According to r²SCAN+SOC, holes in MgHgCd2Se4 (I-42m) (remark: The undoped crystal's own electrons and holes change the coefficient by 10 μV/K or more up to 10¹⁸ per cm³ at 900 K, and the second set's often at heavier doping and lower temperature too. Those values hang on the gap, and on giving electrons and holes the same relaxation time. r2SCAN usually makes a gap too narrow. HSE06 gives these bands a gap of 1.50 eV) has a Seebeck coefficient α for a doping density of 1e+18/cm³ at 900 K of 681 uV/K, a Seebeck coefficient α for a doping density of 1e+19/cm³ at 900 K of 503 uV/K, a Seebeck coefficient α for a doping density of 1e+20/cm³ at 900 K of 310 uV/K and a Seebeck coefficient α for a doping density of 1e+21/cm³ at 900 K of 145 uV/K.
According to r2SCAN, palmierite-type Sr3V2O8 has a largest electro-optic tensor element rij of 0.00 pm/V, a maximum electro-optic figure of merit n³r of 0.00 pm/V and a maximum electro-optic figure of merit n³r/ε (ε along the field) of 0.00 pm/V.